First-principles data

compound & space group & system & method & result \\
\hline
Mo2S2TeSe & P3m1 & neutral Se vacancy (site 2 of 2), 36-atom cell & LDA & total spin moment per cell 0.000 Bohr magnetons; largest on-site spin moment 0.000 Bohr magnetons \\
InAlPAs & P3m1 & - & MACE-MPA-0 (machine-learned potential) & volume per atom 24.8 Å3/atom \\
(010)-oriented Sr2PbO4-type dicadmium stannate surface & - & 5.0 Å thin film & GGA-PBEsol & mean NN distance 2.090 Å; separation of the film's two opposite outermost atomic planes 3.513 Å; minimum distance between any two atoms 2.056 Å \\
ZrTaSnSe$_{2}$S$_{4}$ & - & 2D sheet & GGA-PBE & density of states within about 0.4 eV of the Fermi energy 0.267 states/eV per atom; mixing enthalpy ΔH$_{mix}$ with respect to ZrTaSnS$_{6}$ and ZrTaSnSe$_{6}$ in the same 2D structure -0.327 meV/atom \\